DFT results

Q: What does time-dependent r2SCAN give for Ru2BH [P6_3/mmc]?
A: The main peak of electron energy loss by TDDFT is 30.2 eV.

Q: What does time-dependent LDA give for TcPtB [R-3m]?
A: The main peak of electron energy loss by TDDFT is 29.3 eV.

Task: estimate the time-dependent r2SCAN result for Mo2Os7C [P-6m2].
Answer: main peak of electron energy loss by TDDFT 30.1 eV

Q: What does time-dependent LDA give for NpIr2Si2 [P4/nmm]?
A: The main peak of electron energy loss by TDDFT is 20.8 eV.

Task: estimate the time-dependent LDA result for LiMgI3 [R3].
Answer: main peak of electron energy loss by TDDFT 15.6 eV

Task: estimate the time-dependent r2SCAN result for Mo3Pt [P2_1/m].
Answer: main peak of electron energy loss by TDDFT 26.0 eV

Task: estimate the time-dependent r2SCAN result for Hf3Ir5B2 [P4/mbm].
Answer: main peak of electron energy loss by TDDFT 25.3 eV

Task: estimate the time-dependent LDA result for B5C2N5 [P3m1].
Answer: main peak of electron energy loss by TDDFT 33.7 eV

Q: What does time-dependent LDA give for BeB2C2 [Pmm2]?
A: The main peak of electron energy loss by TDDFT is 24.5 eV.

Task: estimate the time-dependent LDA result for BeS2 [Pa-3].
Answer: main peak of electron energy loss by TDDFT 22.1 eV

Q: What does time-dependent LDA give for Os4PtBe3 [P4/mmm]?
A: The main peak of electron energy loss by TDDFT is 28.8 eV.

Task: estimate the time-dependent LDA result for RaSCl6 [R-3m].
Answer: main peak of electron energy loss by TDDFT 23.3 eV

Task: estimate the time-dependent LDA result for LiPt2 [Fd-3m].
Answer: main peak of electron energy loss by TDDFT 24.9 eV

Task: estimate the time-dependent LDA result for LiMg2AlS4 [Cmmm].
Answer: main peak of electron energy loss by TDDFT 18.1 eV

Task: estimate the time-dependent LDA result for NbRhB [Pnma].
Answer: main peak of electron energy loss by TDDFT 24.7 eV

Task: estimate the time-dependent LDA result for RhB (rhodium monoboride) [P6_3/mmc].
Answer: main peak of electron energy loss by TDDFT 28.8 eV

Task: estimate the time-dependent LDA result for PuIr2B2C [I4/mmm].
Answer: main peak of electron energy loss by TDDFT 32.2 eV

Task: estimate the time-dependent LDA result for Ru2HfGa [Fm-3m].
Answer: main peak of electron energy loss by TDDFT 22.5 eV

Task: estimate the time-dependent LDA result for OsB [P-6m2].
Answer: main peak of electron energy loss by TDDFT 30.3 eV

Q: What does time-dependent LDA give for Li2AuP [P6_3/mmc]?
A: The main peak of electron energy loss by TDDFT is 17.8 eV.

Q: What does time-dependent LDA give for Nb2CS MAX phase [P6_3/mmc]?
A: The main peak of electron energy loss by TDDFT is 23.6 eV.

Task: estimate the time-dependent LDA result for LiMg2AlO4 [Cmmm].
Answer: main peak of electron energy loss by TDDFT 23.4 eV

Task: estimate the time-dependent LDA result for Tc2C [P-31m].
Answer: main peak of electron energy loss by TDDFT 28.4 eV

Task: estimate the time-dependent LDA result for Tc2MnSi [Fm-3m].
Answer: main peak of electron energy loss by TDDFT 25.7 eV

Task: estimate the time-dependent r2SCAN result for Re2PtC [P-6m2].
Answer: main peak of electron energy loss by TDDFT 30.4 eV

Task: estimate the time-dependent LDA result for cubic Laves phase ZrFe2.
Answer: main peak of electron energy loss by TDDFT 19.9 eV

Task: estimate the time-dependent LDA result for chalcopyrite zinc silicon phosphide.
Answer: main peak of electron energy loss by TDDFT 17.7 eV

Q: What does time-dependent LDA give for LuAlB4 [Cmmm]?
A: The main peak of electron energy loss by TDDFT is 21.2 eV.

Q: What does time-dependent LDA give for Rb2KAlCl6 [Fm-3m]?
A: The main peak of electron energy loss by TDDFT is 21.9 eV.

Task: estimate the time-dependent r2SCAN result for NbRu3B [Pm-3m].
Answer: main peak of electron energy loss by TDDFT 25.7 eV

Q: What does time-dependent LDA give for A15 V3Rh?
A: The main peak of electron energy loss by TDDFT is 23.8 eV.

Q: What does time-dependent LDA give for LiMgCl3 [Imm2]?
A: The main peak of electron energy loss by TDDFT is 19.9 eV.